When Se_Ge^{0} (site 2 of 3) in Ge3Sb2Se2Te4 [Cm] (33-atom supercell) is calculated with r²SCAN+rVV10, the mean outward shift of the defect site's first shell of neighbours is 0.244 Å and the largest shift of a host atom is 0.260 Å.
When the (11-20) face of Ga3In2AsSb4 [R3m] (t_film = 6.6 Å) is calculated with r²SCAN+D3(BJ), the ionization energy is 4.9 eV.
When BiNb5 [Cmmm] is calculated with DFT-PBEsol (remark: without LO-TO splitting), the highest zone-center phonon is 230 cm⁻¹.
We ran B1WC on V_Zr^{0} in ZrCuCsSe3 [Cmcm] (36-atom supercell) (remark: doubtful) and found that its net spin moment of the cell is 0.000 μB.
We ran DFT-r2SCAN on Al3GaAs3Sb [Amm2] and found that its lattice constant a is 4.107 Å, its lattice constant b is 8.213 Å and its lattice constant c is 11.61 Å.
When the (11-20) face of NiPd3Co3 [R3m] (t_film = 6.5 Å) is calculated with vdW-DF2, the density of states within about 0.2 eV of the Fermi level is 1.244 states/eV per atom, the spin polarisation near the Fermi level is -69.84 % and the largest spin moment on one atom is 1.984 μB.
When GaPt12Y3 [P4/mmm] is calculated with MS0, the density of states within about 0.4 eV of the Fermi level is 0.596 states/eV per atom.
We ran DFT (LDA) on the (010) face of IrYSi [Pnma] (t_film = 8.4 Å) (remark: doubtful: it includes the strain energy of another functional's geometry) and found that its surface energy is 2.1 J/m².
We ran HLE17 on the (110) surface of ZrRhAs [F-43m] (10.7 Å film) and found that its electron affinity is 4.3 eV.
When KRbGeI4 [Cmcm] is calculated with DFT-HSE06, the mean distance from K to its 9 nearest neighbours is 3.969 Å.
When the (100) face of BiPd8Pt2 [C2/m] (t_film = 13.8 Å) is calculated with DFT-r2SCAN, the mean distance to the nearest neighbour is 2.710 Å, the distance between the film's outermost nuclei is 12.82 Å and the shortest distance between two atoms is 2.615 Å.
When the (010) face of Fe9Ge [C2/m] (t_film = 4.0 Å) is calculated with HSE12s (remark: doubtful: it includes the strain energy of another functional's geometry), the surface energy is 1.5 J/m².
When Ge_Ti^{0} (14-fold site) in IrTi6Ge2 [P-62m] (27-atom supercell) is calculated with TASK, the density of states within about 0.4 eV of the Fermi level is 0.803 states/eV per atom.
We ran PET-MAD-S 1.6 (machine-learned potential) on La_Sr in AuMg2Sr [Cmcm] (1/8 substitution) and found that its substitution energy is -0.1 eV.
When N_S in Ag2AuS2 [I4/mmm] (1/10 substitution) is calculated with r²SCAN-L, the density of states within about 0.4 eV of the Fermi level is 0.270 states/eV per atom.
When Ga2PtIrBa [P4/nmm] is calculated with PET-OMat-S (machine-learned potential) (remark: without LO-TO splitting), the highest zone-center phonon is 217 cm⁻¹.